DFT results

Task: estimate the LAK result for Ga-site Pb (site 2 of 2) in trigonal GaAlB2N4 [P3m1, no. 156] (Pb doping level: 25%) (remark: doubtful).
Answer: net spin moment of the cell 0.445 μB and largest spin moment on one atom 0.135 μB

Q: What does PBEsol give for Zn-site Cu in cubic Ra2ZnTeO6 [Fm-3m, no. 225] (site fraction 1/4)?
A: The net spin moment of the cell is 0.999 μB and the largest spin moment on one atom is 0.550 μB.

Q: What does r2SCAN+rVV10 give for Mn-site Cu in kieserite-type H2MnSeO5 (site fraction 1/4) (remark: not the ground state)?
A: The net spin moment of the cell is 16 μB and the largest spin moment on one atom is 4.362 μB.

Task: estimate the HSE06 result for Te-site Cl in tetragonal Ga2S2Te [I4_1md, no. 109] (site fraction 1/6) (remark: doubtful).
Answer: net spin moment of the cell 0.333 μB and largest spin moment on one atom 0.048 μB

Q: What does r2SCAN give for a neutral Sr antisite on the I site in orthorhombic KSrBrI2 [Cmcm, no. 63] (calculated in a cell of 30 atoms)?
A: The net spin moment of the cell is 1 μB and the largest spin moment on one atom is 0.163 μB.

Q: What does vdW-DF give for Hg-site Cu (next to 2 Se and 2 Te) in triclinic Cd3Hg2Se4Te [P1, no. 1] (site fraction 1/6) (remark: doubtful)?
A: The net spin moment of the cell is 0.236 μB and the largest spin moment on one atom is 0.059 μB.

Q: What does r2SCAN+rVV10 give for O-site N (5-fold site) in orthorhombic CsIO3 (cesium iodate) [Pmn2_1, no. 31] (site fraction 1/18)?
A: The net spin moment of the cell is 1 μB and the largest spin moment on one atom is 0.686 μB.

Task: estimate the WC result for a neutral Cd vacancy (site 2 of 4) in Cd7ZnS8 [Imm2] (32-atom cell) (remark: doubtful: the moment doesn't fit the electron count, so bands are partly filled on this k-mesh).
Answer: net spin moment of the cell 1.125 μB and largest spin moment on one atom 0.148 μB

Task: estimate the r2SCAN+rVV10 result for Cr-site Mg in rhombohedral ScIn2CrO6 [R3, no. 146] (site fraction 1/4).
Answer: net spin moment of the cell 8 μB and largest spin moment on one atom 2.334 μB

Task: estimate the LDA result for Mg substituting for Ag in AgC4N3 [Cm] (1 in 4) (remark: doubtful).
Answer: net spin moment of the cell 0.330 μB and largest spin moment on one atom 0.063 μB

Task: estimate the TASK result for O-site P in tetragonal CaSc2O4 (calcium scandate) [I4_1/amd, no. 141] (site fraction 1/16).
Answer: net spin moment of the cell 1 μB and largest spin moment on one atom 0.353 μB

Q: What does r2SCAN-L give for a neutral U antisite on the Na site in β2-Na2UF6 (calculated in a cell of 27 atoms)?
A: The net spin moment of the cell is 11 μB and the largest spin moment on one atom is 2.706 μB.